Within SevenNet-l3i5 (machine-learned potential), tetragonal AsGaAl2N4 in No. 111 is found to have a volume of 12.0 Å³ per atom.

Within revPBE, tetragonal ScGaAl2As4 (scandium gallium aluminum arsenide) in No. 123 is found to have a theoretical electronic band gap of 0.00 eV.

tetragonal Pb2ZrNbO6 (lead zirconium niobium oxide) in No. 99 ((001) biaxial strain, ε = +1.2%) was studied in PBE, where its theoretical electronic band gap equals 0.00 eV.

Within PBEsol, orthorhombic HfTi3O8 (hafnium titanium oxide) in No. 47 (remark: doubtful) is found to have an electron effective mass of 0.91 m₀.

Within PBEsol, orthorhombic WSiC2 in No. 31 ((010) biaxial strain, ε = +0.75%) is found to have a longest C bond length in the first coordination shell of 2.115 Å and a strain along the (010) plane normal of -0.674 %.

Within SevenNet-0 (machine-learned potential), PbZnTe2 in P3m1 (remark: doubtful: it includes the strain energy of another functional's geometry) is found to have a ΔH_f of -0.34 eV/atom.

Within PBEsol+D3, trigonal SnSSe in No. 156 ((0001) biaxial strain, ε = +0.8%) is found to have an electron effective mass of 0.29 m₀.

Within PET-OMat-S (machine-learned potential), an isolated sheet of GeSSe (ε_biax = +0.8% in plane) is found to have a total energy per atom referenced to zero strain of 1.274 meV/atom and an average in-plane stress σ_2D (+ tensile, − compressive) of 0.701 N/m.

tetragonal CaNi2P2 (calcium nickel phosphide) in No. 139 (uniaxially strained by +1.2% along [001]) was studied in PBEsol, where its density of states within about 0.2 eV of the Fermi energy equals 0.439 states/eV per atom, its total energy per atom referenced to zero strain equals 1.166 meV/atom and its σ_uniaxial (tensile > 0) equals 2.218 GPa.

Within revPBE, rhombohedral Ta-Nb-Fe-In compound TaNbFe4In2 in No. 166 is found to have a volume of 14.8 Å³ per atom.

Within r2SCAN, hexagonal HfWN2 (hafnium tungsten nitride) in No. 187 (uniaxially strained by +1.5% along [1-100]) is found to have a volume of 11.1 Å³ per atom.

hexagonal FeTaP2I2 in No. 187 (+1.6% (0001) biaxial strain, out-of-plane dimension fixed) was studied in PBE+D3(BJ), where its mean NN distance equals 2.538 Å, its minimum first-shell coordination distance d_min of Fe equals 2.298 Å and its longest Fe bond length in the first coordination shell equals 2.298 Å.

cubic KBaZrNbO6 in No. 216 (keeping the KBaTiNbO6 lattice) was studied in r2SCAN, where its theoretical direct gap E_g,dir equals 2.966 eV.

trigonal Mn-Fe-Ni compound MnFe2Ni9 in No. 164 ((0001) biaxial strain, ε = +3%) was studied in SevenNet-l3i5 (machine-learned potential), where its total energy per atom referenced to zero strain equals 21.65 meV/atom and its half-trace of the in-plane stress tensor (compression negative) equals 9.844 GPa.

Within revTPSS, tetragonal W-Nb-Al compound WNbAl6 in No. 123 is found to have a density of states within about 0.2 eV of the Fermi energy of 0.401 states/eV per atom.

monoclinic CoPt3GeSi3 in No. 6 was studied in SevenNet-0 (machine-learned potential), where its bulk modulus equals 164 GPa.